r²SCAN on HSE06 geometries gives the H–H complex (H_i–H_i) in hafnium zirconate (Pc, monoclinic) (polar orthorhombic phase, Hf and Zr in alternate (001) planes, charge -1, spin 1/2, about C1 symmetry, nucleus: Zr with 7 O at 2.06 to 2.33 Å and 1 H at 2.22 Å, 3.71 Å from the atom with the most spin) (remark: not checked against measurements; this charge is never the stable one) an e²qQ/h (⁹¹Zr) of -19.0 MHz. PBEsol on HSE06 geometries predicts that substitutional Cu on the Zr site (CuZr) in baddeleyite (zirconium oxide) (charge 0, spin 1/2, about C1 symmetry, nucleus: Zr with 7 O at 2.08 to 2.18 Å, 2.08 Å from the atom with the most spin) (remark: not checked against measurements) has an e²qQ/h (⁹¹Zr) of -38.7 MHz.